Computed values

crystal, symmetry, method, result
Hg₃CsBr₇, No. 12, r2SCAN+rVV10, electron DOS effective mass 0.48 m_0; effective density of states for electrons at T = 300 K 8.4e+18 cm^-3; splitting between the lowest and second-lowest conduction bands 1.13 eV; valence-band hole effective mass 2.3 m_0; hole density-of-states effective mass 5.2 m_0; effective density of states at the valence band edge at 300 K 3e+20 cm^-3
C₉H₁₂O₅, No. 2, r2SCAN+rVV10, electron DOS effective mass 10 m_0; effective density of states for electrons at T = 300 K 8.1e+20 cm^-3; splitting between the lowest and second-lowest conduction bands 0.11 eV; valence-band hole effective mass 13 m_0; hole density-of-states effective mass 8.9 m_0; effective density of states at the valence band edge at 300 K 6.6e+20 cm^-3
Ag₃K₂CsSb₂, No. 166, r2SCAN+rVV10, electron DOS effective mass 0.30 m_0; effective density of states for electrons at T = 300 K 4.2e+18 cm^-3; splitting between the lowest and second-lowest conduction bands 0.81 eV; valence-band hole effective mass 0.68 m_0; hole density-of-states effective mass 2.6 m_0; effective density of states at the valence band edge at 300 K 1.1e+20 cm^-3
C₂₁H₁₈O₇, No. 1, r2SCAN+rVV10, electron DOS effective mass 9.9 m_0; effective density of states for electrons at T = 300 K 7.8e+20 cm^-3; splitting between the lowest and second-lowest conduction bands 0.93 eV; valence-band hole effective mass 13 m_0; hole density-of-states effective mass 8.4 m_0; effective density of states at the valence band edge at 300 K 6.1e+20 cm^-3
Rb5Br4Cl, I4/mmm, r2SCAN+rVV10, electron DOS effective mass 0.39 m_0; effective density of states for electrons at T = 300 K 6.1e+18 cm^-3; splitting between the lowest and second-lowest conduction bands 0.54 eV; valence-band hole effective mass 3.2 m_0; hole density-of-states effective mass 5.3 m_0; effective density of states at the valence band edge at 300 K 3.1e+20 cm^-3
GaScMgS₄, No. 62, r²SCAN, electron DOS effective mass 2.5 m_0; effective density of states for electrons at T = 300 K 9.9e+19 cm^-3; splitting between the lowest and second-lowest conduction bands 0.00 eV; valence-band hole effective mass 1.1 m_0; hole density-of-states effective mass 1.4 m_0; effective density of states at the valence band edge at 300 K 4.2e+19 cm^-3
MnCaRb₂F₆, No. 225, r2SCAN+U, electron DOS effective mass 0.31 m_0; effective density of states for electrons at T = 300 K 4.4e+18 cm^-3; spacing of the two lowest conduction bands in the spin channel of the CBM 2.62 eV; ΔE from CBM to opposite-spin CBM 0.30 eV; valence-band hole effective mass 5.5 m_0; hole density-of-states effective mass 16 m_0
ZrRb₃F₇, No. 8, r²SCAN, electron DOS effective mass 0.64 m_0; effective density of states for electrons at T = 300 K 1.3e+19 cm^-3; splitting between the lowest and second-lowest conduction bands 0.39 eV; valence-band hole effective mass 32 m_0; hole density-of-states effective mass 27 m_0; effective density of states at the valence band edge at 300 K 3.4e+21 cm^-3
HfAs₂O₇, No. 15, r²SCAN, electron DOS effective mass 0.54 m_0; effective density of states for electrons at T = 300 K 9.8e+18 cm^-3; splitting between the lowest and second-lowest conduction bands 0.78 eV; valence-band hole effective mass 4.6 m_0; hole density-of-states effective mass 6.0 m_0; effective density of states at the valence band edge at 300 K 3.7e+20 cm^-3
Na₆S₂O₈IF, No. 225, r²SCAN, electron DOS effective mass 0.48 m_0; effective density of states for electrons at T = 300 K 8.4e+18 cm^-3; splitting between the lowest and second-lowest conduction bands 2.42 eV; hole density-of-states effective mass 34 m_0; effective density of states at the valence band edge at 300 K 5.1e+21 cm^-3; energy separation ΔE to the next valence band 0.00 eV
CaFe(NO)(CN)₅·4H₂O, No. 2, r2SCAN+rVV10, electron DOS effective mass 27 m_0; effective density of states for electrons at T = 300 K 3.6e+21 cm^-3; splitting between the lowest and second-lowest conduction bands 0.00 eV; valence-band hole effective mass 10 m_0; hole effective mass parallel to the layers 6.8 m_0; hole density-of-states effective mass 15 m_0
SrBaSiSe₄, No. 11, r2SCAN+rVV10, electron DOS effective mass 1.2 m_0; effective density of states for electrons at T = 300 K 3.4e+19 cm^-3; splitting between the lowest and second-lowest conduction bands 0.15 eV; valence-band hole effective mass 0.78 m_0; hole density-of-states effective mass 1.5 m_0; effective density of states at the valence band edge at 300 K 4.5e+19 cm^-3
UPbO₄, No. 15, r²SCAN, electron DOS effective mass 48 m_0; effective density of states for electrons at T = 300 K 8.4e+21 cm^-3; splitting between the lowest and second-lowest conduction bands 0.00 eV; valence-band hole effective mass 1.7 m_0; hole density-of-states effective mass 3.1 m_0; effective density of states at the valence band edge at 300 K 1.4e+20 cm^-3
FeCuCa₂O₃Se, No. 129, r²SCAN, electron DOS effective mass 13 m_0; effective density of states for electrons at T = 300 K 1.2e+21 cm^-3; spacing of the two lowest conduction bands in the spin channel of the CBM 0.00 eV; valence-band hole effective mass 1.1 m_0; hole density-of-states effective mass 3.8 m_0; effective density of states at the valence band edge at 300 K 1.8e+20 cm^-3
Pb₃RbCl₇, No. 12, r2SCAN+rVV10, electron DOS effective mass 1.0 m_0; effective density of states for electrons at T = 300 K 2.7e+19 cm^-3; splitting between the lowest and second-lowest conduction bands 0.64 eV; valence-band hole effective mass 1.7 m_0; hole density-of-states effective mass 3.5 m_0; effective density of states at the valence band edge at 300 K 1.6e+20 cm^-3
BiP3O9, P21/c, r²SCAN, electron DOS effective mass 4.4 m_0; effective density of states for electrons at T = 300 K 2.3e+20 cm^-3; splitting between the lowest and second-lowest conduction bands 0.00 eV; valence-band hole effective mass 2.3 m_0; hole density-of-states effective mass 2.8 m_0; effective density of states at the valence band edge at 300 K 1.2e+20 cm^-3
Bi₁₃O₂₀, No. 197, r²SCAN, electron DOS effective mass 3.2 m_0; effective density of states for electrons at T = 300 K 1.4e+20 cm^-3; spacing of the two lowest conduction bands in the spin channel of the CBM 1.41 eV; ΔE from CBM to opposite-spin CBM 1.33 eV; valence-band hole effective mass 15 m_0; hole density-of-states effective mass 6.8 m_0
PrSO₅H, No. 14, r²SCAN, electron DOS effective mass 2.7 m_0; effective density of states for electrons at T = 300 K 1.1e+20 cm^-3; splitting between the lowest and second-lowest conduction bands 0.00 eV; valence-band hole effective mass 3.4 m_0; hole density-of-states effective mass 6.3 m_0; effective density of states at the valence band edge at 300 K 3.9e+20 cm^-3
Sr₂NiP₂O₈, No. 14, r2SCAN+U, electron DOS effective mass 15 m_0; effective density of states for electrons at T = 300 K 1.4e+21 cm^-3; spacing of the two lowest conduction bands in the spin channel of the CBM 0.00 eV; ΔE from CBM to opposite-spin CBM 0.24 eV; valence-band hole effective mass 8.6 m_0; hole density-of-states effective mass 5.5 m_0
Co₃Tl₂Cl₈, No. 12, r2SCAN+U+rVV10, electron DOS effective mass 18 m_0; effective density of states for electrons at T = 300 K 1.9e+21 cm^-3; spacing of the two lowest conduction bands in the spin channel of the CBM 0.00 eV; valence-band hole effective mass 1.6 m_0; hole density-of-states effective mass 2.0 m_0; effective density of states at the valence band edge at 300 K 7e+19 cm^-3
KInAs2O7, P-1, r²SCAN, electron DOS effective mass 0.45 m_0; effective density of states for electrons at T = 300 K 7.6e+18 cm^-3; splitting between the lowest and second-lowest conduction bands 1.47 eV; valence-band hole effective mass 26 m_0; hole density-of-states effective mass 13 m_0; effective density of states at the valence band edge at 300 K 1.2e+21 cm^-3
K3NpF6, P21/c, r²SCAN, electron DOS effective mass 0.36 m_0; effective density of states for electrons at T = 300 K 5.4e+18 cm^-3; spacing of the two lowest conduction bands in the spin channel of the CBM 0.37 eV; ΔE from CBM to opposite-spin CBM 0.13 eV; hole density-of-states effective mass 30 m_0; effective density of states at the valence band edge at 300 K 4.1e+21 cm^-3
C₁₆H₁₀FNOS, No. 2, r2SCAN+rVV10, electron DOS effective mass 5.0 m_0; effective density of states for electrons at T = 300 K 2.8e+20 cm^-3; splitting between the lowest and second-lowest conduction bands 0.26 eV; valence-band hole effective mass 5.2 m_0; hole density-of-states effective mass 4.9 m_0; effective density of states at the valence band edge at 300 K 2.7e+20 cm^-3
CaGa2SiO6, C2/c, r²SCAN, electron DOS effective mass 0.43 m_0; effective density of states for electrons at T = 300 K 7.2e+18 cm^-3; splitting between the lowest and second-lowest conduction bands 1.92 eV; valence-band hole effective mass 2.9 m_0; hole density-of-states effective mass 2.9 m_0; effective density of states at the valence band edge at 300 K 1.3e+20 cm^-3
Mo₂Y₂O₇, No. 88, r2SCAN+U, electron DOS effective mass 1.1 m_0; effective density of states for electrons at T = 300 K 3.1e+19 cm^-3; spacing of the two lowest conduction bands in the spin channel of the CBM 0.40 eV; ΔE from CBM to opposite-spin CBM 1.27 eV; valence-band hole effective mass 1.9 m_0; hole density-of-states effective mass 3.7 m_0
SrAg2SiSe4, I222, r2SCAN+rVV10, electron DOS effective mass 0.24 m_0; effective density of states for electrons at T = 300 K 2.9e+18 cm^-3; splitting between the lowest and second-lowest conduction bands 1.50 eV; valence-band hole effective mass 0.35 m_0; hole density-of-states effective mass 0.37 m_0; effective density of states at the valence band edge at 300 K 5.6e+18 cm^-3
RhSrBa₂O₆, No. 12, r²SCAN, electron DOS effective mass 1.5 m_0; effective density of states for electrons at T = 300 K 4.7e+19 cm^-3; spacing of the two lowest conduction bands in the spin channel of the CBM 0.32 eV; valence-band hole effective mass 8.3 m_0; hole density-of-states effective mass 12 m_0; effective density of states at the valence band edge at 300 K 1e+21 cm^-3
NpHIBr, No. 160, r2SCAN+rVV10, electron DOS effective mass 14 m_0; effective density of states for electrons at T = 300 K 1.3e+21 cm^-3; spacing of the two lowest conduction bands in the spin channel of the CBM 0.00 eV; hole density-of-states effective mass 29 m_0; effective density of states at the valence band edge at 300 K 4e+21 cm^-3; spacing between the uppermost valence band and the next one of like spin 0.00 eV
RuLi₂RbCl₈, No. 2, r2SCAN+rVV10, electron DOS effective mass 13 m_0; effective density of states for electrons at T = 300 K 1.2e+21 cm^-3; spacing of the two lowest conduction bands in the spin channel of the CBM 0.07 eV; valence-band hole effective mass 2.0 m_0; hole density-of-states effective mass 4.9 m_0; effective density of states at the valence band edge at 300 K 2.7e+20 cm^-3
C₅H₃NOS, No. 14, r2SCAN+rVV10, electron DOS effective mass 12 m_0; effective density of states for electrons at T = 300 K 9.9e+20 cm^-3; splitting between the lowest and second-lowest conduction bands 0.00 eV; valence-band hole effective mass 9.9 m_0; hole density-of-states effective mass 10 m_0; effective density of states at the valence band edge at 300 K 8.4e+20 cm^-3
C₉H₆O₈Pb₂, No. 2, r2SCAN+rVV10, electron DOS effective mass 4.3 m_0; effective density of states for electrons at T = 300 K 2.3e+20 cm^-3; splitting between the lowest and second-lowest conduction bands 0.07 eV; valence-band hole effective mass 6.1 m_0; hole density-of-states effective mass 9.5 m_0; effective density of states at the valence band edge at 300 K 7.4e+20 cm^-3
C₁₅H₁₃ClN₂O₃, No. 2, r2SCAN+rVV10, electron DOS effective mass 2.6 m_0; effective density of states for electrons at T = 300 K 1e+20 cm^-3; splitting between the lowest and second-lowest conduction bands 0.24 eV; valence-band hole effective mass 3.5 m_0; hole density-of-states effective mass 2.9 m_0; effective density of states at the valence band edge at 300 K 1.3e+20 cm^-3